* orthorhombic ordered CdSe0.5S0.25Te0.25 [No. 38]: DFT-PBE mixing energy relative to Cd4S3Te and Cd4Se3Te in the Amm2 structure 4.869 meV per atom